Calculated properties

According to r2SCAN, interstitial Fe in α-quartz silica (space group P3_221, #154) (net magnetization 4 μB (q = +2), 3 μB (q = +1)) (remark: one vibration describes it poorly; such values missed their lab check) has a SHR in charge state +2, from the geometry of charge state +1 of 47, an effective phonon energy at charge +2, +2/+1 configuration coordinate of 15 meV, a SHR in charge state +1, from the geometry of charge state +2 of 63, an effective phonon energy at charge +1, +2/+1 configuration coordinate of 15 meV and a free-to-bound emission linewidth at 0 K (electron capture in charge state +2) of 0.52 eV.